First-principles data

Formula; Space group; System; Method; Remark; ΔHf (EF = E_VBM + Eg/2) [eV]; Most stable charge state with the Fermi level at midgap [e]
indium aluminum phosphide InAlP2; P-4m2, no. 115; Mo_Al center, using elemental reference phases for the atomic chemical potentials; r²SCAN with HSE06 band edges; not checked against measurements; 2.77; 1